{"compound": "pristine GaN (10-10) facet", "system": "C atom (in C8H13Pt; bonded to H and 2 C; one of 2 alike) of reacted Pt(MeCp)Me3 (split into C8H13Pt (on Ga and N) and CH3 (on Ga)), areal coverage of 1.01 per square nanometer", "method": "PBEsol ΔSCF on r2SCAN+rVV10 geometries", "remark": "not checked against measurements; other products may be lower", "core-level C 1s binding-energy shift (relative to C bonded to H, 2 C and Pt in gaseous Pt(MeCp)Me3, a mean over 4 such atoms) [eV]": -0.42}
{"compound": "H/Ru(0001) (1 ML, fcc hollow)", "system": "C atom (bonded to 2 F, and to 2 Ru of the surface) of intact adsorbed CF2, areal coverage of 0.99 per square nanometer", "method": "RPBE ΔSCF on r2SCAN+rVV10 geometries", "remark": "not checked against measurements; at best metastable, as a reacted form is lower; a bond of the surface opens", "XPS chemical shift of C 1s vs. C bonded to 2 F in CF2(g) (adsorbate-free surface work function added) [eV]": -5.99}
{"compound": "amorphous HfO2 surface with OH at an areal density of 6.7 nm⁻²", "system": "C atom (in a molecule with no bond to the surface; bonded to 2 C; one of 2 alike) of intact adsorbed 3-hexyne, areal coverage of 0.84 per square nanometer", "method": "PBEsol ΔSCF on r2SCAN+rVV10 geometries", "remark": "not checked against measurements; one small patch, and a learned potential made the glass", "core-level C 1s binding-energy shift (relative to C bonded to 2 C in gaseous hexyne) [eV]": -0.79}
{"compound": "pristine rhodium (111) substrate", "system": "C atom (in C4H9S; bonded to 2 H and 2 C; one of 2 alike) of reacted BuSH (split into C4H9S (on Rh) and H (on Rh)), areal coverage of 1.01 per square nanometer", "method": "RPBE ΔSCF on r2SCAN+rVV10 geometries", "remark": "not checked against measurements; other products may be lower", "core-level C 1s binding-energy shift (relative to C bonded to 2 H and 2 C in gaseous BuSH, the lower in binding energy of 2 such, after adding the adsorbate-free surface's work function) [eV]": -1.24}
{"compound": "hydroxylated α-Al2O3 (0001) facet with bridge-bonded OH at a surface concentration of 15.3/nm²", "system": "C atom (bonded to 3 C; 3.0 Å above the adsorbate-free surface's top heavy atom) of intact adsorbed Mg(EtCp)2, areal coverage of 0.73 per square nanometer", "method": "PBEsol ΔSCF on r2SCAN+rVV10 geometries", "remark": "not checked against measurements; partly dissociated, with a bond stretched by over 18%", "core-level C 1s binding-energy shift (relative to C bonded to 3 C and Mg in gaseous Mg(EtCp)2) [eV]": -2.79}
{"compound": "amorphous SiO2 with a surface Si-CH3 density of 4.1 nm⁻²", "system": "C atom (in a molecule with no bond to the surface; bonded to H and 2 C; one of 5 alike) of intact adsorbed benzaldehyde, areal coverage of 0.69 per square nanometer", "method": "HSE06 ΔSCF on r2SCAN+rVV10 geometries", "remark": "not checked against measurements; one small patch, and a learned potential made the glass; at best metastable, as a reacted form is lower", "core-level C 1s binding-energy shift (relative to C bonded to H and 2 C in gaseous benzaldehyde, a mean over 5 such atoms) [eV]": -1.07}
{"compound": "hydroxylated anatase TiO2(001), with 4.7 terminal OH per nm²", "system": "C atom (in C9H21O6Ti; bonded to H, O and 2 C; one of 2 alike) of the adsorbed product of the step O-Ti(OiPr)3* + O3 → O-Ti(OiPr)2(OCMe2-OOOH)* (earlier: Ti(OiPr)4 binds at O-H and loses OiPr as iPrOH), coverage 0.78 per nm²", "method": "HSE06 ΔSCF on r2SCAN+rVV10 geometries", "remark": "not checked against measurements; the real surface's full reconstruction is left out; the product may have lower forms", "core-level C 1s binding-energy shift (relative to C bonded to H, O and 2 C in gaseous Ti(OiPr)4) [eV]": -0.48}
{"compound": "AlN(10-10) with coadsorbed NH2 and H, one on each first-layer Al and N atom, respectively", "system": "C atom (bonded to 3 H and Al; C-Al 1.97 Å) of intact adsorbed AlMe2Cl, areal coverage of 1.08 per square nanometer", "method": "PBEsol ΔSCF on r2SCAN+rVV10 geometries", "remark": "not checked against measurements", "C 1s XPS chemical shift vs. gas-phase Al(CH3)2Cl (its C bonded to 3 H and Al) [eV]": -2.36}
{"compound": "bare cubic TaN(100), distorted", "system": "C atom (in CF2; bonded to 2 F, and to 2 Ta of the surface) of reacted CF3 (split into CF2 (on Ta) and F (on Ta)), coverage 0.65 per nm²", "method": "RPBE ΔSCF on r2SCAN+rVV10 geometries", "remark": "not checked against measurements; the thin slab distorts; the surface is metastable, as it has a lower form; the slab is probably too thin, so it may be 0.4 eV off; other products may be lower", "XPS chemical shift of C 1s vs. C bonded to 4 H in CH4(g) (adsorbate-free surface work function added) [eV]": -1.76}
{"compound": "NH2/NH-terminated β-Si3N4(0001) with 6.0 NH2 nm⁻² and 6.0 NH nm⁻²", "system": "C atom (in a molecule with no bond to the surface; bonded to 2 C and 2 Co) of intact adsorbed dicobalt hexacarbonyl tert-butylacetylene, areal coverage of 0.67 per square nanometer", "method": "r2SCAN ΔSCF on r2SCAN+rVV10 geometries", "remark": "not checked against measurements; less sure, as electrons probably drifted into a level that the hole pulls down", "core-level C 1s binding-energy shift (relative to C bonded to 2 C and 2 Co in gaseous CCTBA) [eV]": -0.97, "final-state (screening) part of the C 1s shift (relative to C bonded to 2 C and 2 Co in gaseous CCTBA) [eV]": -0.72}
{"compound": "bare Si(111) reconstructed 2×2 with adatoms and rest atoms", "system": "C atom (bonded to 3 H and C) of intact adsorbed acetic acid, areal coverage of 0.65 per square nanometer", "method": "HSE06 ΔSCF on r2SCAN+rVV10 geometries", "remark": "not checked against measurements; the real surface's full reconstruction is left out; at best metastable, as a reacted form is lower; a bond of the surface opens", "C 1s binding energy shift relative to C bonded to 3 H and C in gas-phase AcOH [eV]": -1.96}
{"compound": "ZnO(10-10) (wurtzite), hydroxylated, with 3.0 terminal OH/nm², 3.0 bridging OH/nm² and 3.0 H2O/nm²", "system": "C atom (in C5H7O2; bonded to H and 2 C) of reacted acetylacetone (enol) (split into C5H7O2 (on Zn) and H (on O)), areal coverage of 0.75 per square nanometer", "method": "HSE06 ΔSCF on r2SCAN+rVV10 geometries", "remark": "not checked against measurements; other products may be lower", "C 1s core-electron binding energy shift (ΔCEBE) from the C whose bonded neighbours are H and 2 C in gas-phase H(acac) [eV]": -1.18}